Simulation summary

formula & system & theory & remark & result \\
\hline
substitutional N at the O site in amorphous InGaZnO$_{4}$ & at an O site originally bonded to Ga at 1.85 Å, Zn at 2.05 Å, In at 2.16 Å, In at 2.55 Å & HISS & a learned potential made the glass; not checked against measurements, and a related check on crystals missed; a single hole may be bound too weakly; one site in one model & transition level below conduction band (+1/0) 1.47 eV; transition level below conduction band (0/-1) 1.04 eV; transition level above valence band (+1/0) 1.80 eV; transition level above valence band (0/-1) 2.23 eV \\
nitrogen substituting for oxygen in amorphous indium gallium zinc oxide (In:Ga:Zn = 3:1:1) & at an O site originally bonded to Ga at 1.87 Å, In at 2.18 Å, In at 2.25 Å, In at 2.30 Å & DFT (r2SCAN) & a learned potential made the glass; not checked against measurements, and a related check on crystals missed; a single hole may be bound too weakly; one site in one model & transition level below conduction band (+1/0) 0.95 eV; transition level below conduction band (0/-1) 0.70 eV; transition level above valence band (+1/0) 0.19 eV; transition level above valence band (0/-1) 0.44 eV \\
an interstitial O2 molecule in amorphous In-Ga-Zn oxide (In:Ga:Zn = 1:4:1) & at a site beside a void where it rests at charge 0 as a triplet O2 molecule, with O bonded to no metal, and O bonded to no metal & hybrid DFT (HSE06) & a learned potential made the glass; not checked against measurements, and a related check on crystals missed; one site in one model & transition level below conduction band (0/-2) 0.81 eV; transition level below conduction band (0/-1) 0.96 eV; transition level below conduction band (-1/-2) 0.66 eV \\
N on O's site in amorphous In-Ga-Zn oxide (In:Ga:Zn = 1:2:1) & at an O site originally bonded to Ga at 1.88 Å, Ga at 1.93 Å, Ga at 1.98 Å & hybrid DFT (HSE06) & a learned potential made the glass; not checked against measurements, and a related check on crystals missed; a single hole may be bound too weakly; one site in one model; includes a lasting rearrangement of the glass & transition level below conduction band (0/-1) 1.23 eV; transition level above valence band (0/-1) 1.44 eV \\
fluorine substituting for oxygen in amorphous indium gallium zinc oxide (In:Ga:Zn = 5:1:6) & at an O site originally bonded to Zn at 1.99 Å, In at 2.05 Å, Zn at 2.12 Å, In at 2.31 Å & DD-PBE0 & a learned potential made the glass; not checked against measurements; one site in one model; includes a lasting rearrangement of the glass & transition level below conduction band (+1/-1) -0.92 eV \\
N on O's site in amorphous In-Ga-Zn oxide (In:Ga:Zn = 10:1:1) & at an O site originally bonded to In at 2.11 Å, In at 2.18 Å, In at 2.20 Å, In at 2.44 Å & DD-PBE0 & a learned potential made the glass; not checked against measurements, and a related check on crystals missed; one site in one model & transition level below conduction band (+1/-1) 0.42 eV; transition level above valence band (+1/-1) 2.20 eV \\
interstitial H in amorphous In-Ga-Zn oxide (In:Ga:Zn = 2:1:2) & 161-atom sample no. 2 & hybrid DFT (HSE06) & a learned potential made the glass; not checked against measurements; the RPA puts such levels lower in energy & transition level below conduction band (+1/-1, between each charge's most stable site, counting only the hydride at -1) -1.03 eV; transition level below conduction band (+1/-1, between each charge's most stable site) -0.84 eV \\
interstitial oxygen in amorphous indium gallium zinc oxide (In:Ga:Zn = 4:1:1) & at a site where it rests at charge 0 as a peroxide ion, with O bonded to Zn at 2.08 Å, In at 2.16 Å, and O bonded to In at 2.18 Å, In at 2.31 Å, Zn at 2.36 Å & DFT (r2SCAN) & a learned potential made the glass; not checked against measurements, and a related check on crystals missed; a single hole may be bound too weakly; one site in one model & transition level below conduction band (0/-1) 0.14 eV; transition level below conduction band (-1/-2) 0.62 eV; transition level above valence band (0/-1) 1.01 eV; transition level above valence band (-1/-2) 0.53 eV \\
N on O's site in amorphous In-Ga-Zn oxide (In:Ga:Zn = 5:1:3) & at an O site originally bonded to Zn at 2.06 Å, In at 2.09 Å, In at 2.12 Å, In at 2.46 Å & hybrid DFT (HSE06) & a learned potential made the glass; not checked against measurements, and a related check on crystals missed; a single hole may be bound too weakly; one site in one model & transition level below conduction band (+1/0) 0.70 eV; transition level below conduction band (0/-1) 0.38 eV; transition level above valence band (+1/0) 1.34 eV; transition level above valence band (0/-1) 1.66 eV \\